Simulation summary

Crystal	System	Method	Remark	BE(Nb 3d5/2) relative to the Fermi edge with single-line experimental calibration [eV]
bare Ir(111)	Nb atom (bonded to 5 Cl, and to 3 Ir of the surface) of intact adsorbed NbCl5, coverage 0.98 per nm²	PBEsol ΔSCF on r2SCAN+rVV10 geometries	its lab check passed, but had no case like this; its calibration, in a metal, may not carry over; less sure for a transition metal in a compound	204.55